Q: What does r2SCAN give for Co₅Si₃ (space group Cmmm, #65)?
A: The density of states within about 0.4 eV of the Fermi energy is 0.523 states/eV per atom, the spin polarisation of the electronic states near the Fermi level is -1.07 % and the maximum site-projected spin moment is 1.002 μB.

Q: What does HSE06 give for H substituting for O (H(O)) (site 1 of 3) in K₂S₂O₅ (space group P2₁/m, #11) (site fraction 1/20)?
A: The length of lattice vector a is 7.222 Å, the unit-cell edge length b is 6.223 Å, the c-axis lattice parameter is 7.528 Å, the ⟨d_NN⟩ at the dopant site is 1.384 Å and the lattice volume change on a per-atom basis is 2.624 %.

Q: What does EV93 give for Cs substituting for Ba (Cs(Ba)) in scheelite-type barium tungstate (space group I4₁/a, #88) (site fraction 1/4)?
A: The total spin moment m_s of the cell is 0.998 μB and the maximum site-projected spin moment is 0.099 μB.

Q: What does HSE12 give for KCrO2 (space group P63/mmc) (remark: not the ground state)?
A: The calculated widest band gap in the vicinity of the Fermi level is 4.921 eV, the calculated electronic gap between occupied and empty levels is 4.921 eV and the maximum site-projected spin moment is 2.666 μB.

Task: estimate the SevenNet-l3i5 (machine-learned potential) result for La₄PSb₃ (space group Cmmm, #65).
Answer: heat of formation -1.3 eV/atom

Task: estimate the PBEsol result for Cd substituting for Zr in ZrO2 (space group Pca21) (12.5% Cd).
Answer: total spin moment m_s of the cell 2 μB and maximum site-projected spin moment 0.257 μB

Task: estimate the PBEsol+DMFT result for a (010)-oriented CoPt₆Ni₅ surface (space group Cmmm, #65) (5.7 Å thick film).
Answer: maximum long-time d-shell magnetic moment in the paramagnetic phase 1.725 μB and instantaneous d-shell moment (maximum over sites) 1.958 μB

Task: estimate the PBEsol result for a (100)-oriented In₅P₂As₃ surface (space group I4̄m2, #119) (4.2 Å thick film).
Answer: valence band maximum below the vacuum level 5.1 eV

Task: estimate the PBEsol result for Pb₄SnTe₅ (space group I4/mmm, #139).
Answer: heat of formation -0.4 eV/atom

Q: What does r2SCAN give for a (100)-oriented Ir₂CoNi surface (space group I4̄m2, #119) (5.4 Å thick film) (remark: doubtful)?
A: The work function is 5.2 eV.

Q: What does mBEEF give for Cr substituting for Cu (Cr(Cu)) in 3R-LaCuO₂ (site fraction 1/8)?
A: The total spin moment m_s of the cell is 5 μB.

Task: estimate the r2SCAN result for Sn substituting for Ge (next to 3 Hf and 6 Ru) in HfRuGe (space group Cc) (1 in 12).
Answer: density of states within about 0.4 eV of the Fermi energy 0.349 states/eV per atom